Be at the Σ5 (310)[001] symmetric tilt grain boundary in fcc Cu, substituting for Cu 2.7 Å from the boundary plane, one solute atom per 0.81 nm² | DFT-r2SCAN (remark: this method missed its lab check) | segregation energy relative to a substitutional site in bulk Cu (negative = favorable segregation) -0.04 eV